DFT-HSE06 predicts that a N_Si substituent at a Si dangling-bond site with three C back-bonds near the Al$_2$O$_3$/4H-SiC(0001) interface (d = 0.9 Å into 4H-SiC, interface 1: Al$_2$O$_3$/Si-face 4H-SiC(0001)) (remark: one site in one model) has a nearest-neighbor distance of the N atom, to C, charge state +2 of 1.420 Å and an IAO-based partial atomic charge on N at total charge +2 of 0.12 e.